Simulation summary

According to PBE, Pb incorporated on the Ga sublattice in Ta3Ga2 (P4/mbm, no. 127) (1 out of 12) (remark: doubtful) has a substitution energy of 2.71 eV.
At the PBE level, CuCrGe2O6 (R3, no. 146) shows a lattice parameter along the a axis of 5.026 Å and a unit-cell edge length c of 13.94 Å.
At the r2SCAN+D3(BJ) level, Bi6Te5Se (P3m1, no. 156) shows a calculated energy separation between the highest filled and lowest empty states of 0.112 eV.
According to r2SCAN, Al incorporated on the Mg sublattice in SrMg2Sb2 (P-3m1, no. 164) (1 out of 12) has a substitution energy of 1.78 eV.